Simulation summary

Calculations on the (1 2 0) surface plane of γ-cobalt(II) metavanadate with r²SCAN (remark: perhaps lowered by a distortion) yield a surface energy γ of 0.73 J/m2.

With r²SCAN, we obtain for the (1 0 0) surface plane of A15 trimolybdenum silicide [Pm-3n, #223] a surface energy γ of 2.78 J/m2.

With r²SCAN, we obtain for the (010) surface of CsLi2(OH)3 [Cmcm] a surface energy γ of 0.12 J/m2.

With PBEsol, we obtain for the (11-23) surface plane of GaSnO3 [P-31m, #162] a surface energy γ of 0.83 J/m2.

With r²SCAN, we obtain for the (101) surface of TiIrGe [Ima2] a surface energy γ of 1.52 J/m2.

Calculations on the (0 0 1) surface plane of Ba3Y2O6 [I4/mmm, #139] with r²SCAN yield a surface energy γ of 0.67 J/m2.

Calculations on the (102) surface of Li2PtIn8 [P4/mmm] with r²SCAN yield a surface energy γ of 0.55 J/m2.

Calculations on the (1 1 0) surface plane of zinc-blende cadmium(II) selenide [F-43m, #216] with r2SCAN+rVV10 yield a surface energy γ of 0.48 J/m2.

With r2SCAN+rVV10, we obtain for the (110) surface of anti-Ruddlesden-Popper Ba4Sb2O [I4/mmm] a surface energy γ of 0.60 J/m2.

Calculations on the (3 1 1) surface plane of In8As7P [F-43m, #216] with r²SCAN yield a surface energy γ of 0.74 J/m2.

With r²SCAN, we obtain for the (1 3 0) surface plane of Ti3Bi [Cmcm, #63] a surface energy γ of 1.04 J/m2.

With r²SCAN, we obtain for the (1 1 0) surface plane of half-Heusler VRuSb a surface energy γ of 1.82 J/m2.

Calculations on the (11-2) surface of La3SbN2 [P21/m] with r2SCAN+rVV10 yield a surface energy γ of 0.70 J/m2.

With r²SCAN, we obtain for the (1 1 0) surface plane of cubic Sc3In a surface energy γ of 1.43 J/m2.

Calculations on the (1 0 1) surface plane of CuScSe2 [Pnma, #62] with r2SCAN+rVV10 yield a surface energy γ of 0.59 J/m2.

With r²SCAN, we obtain for the (001) surface of MnPd3Zn12 [P4/mmm] a surface energy γ of 1.35 J/m2.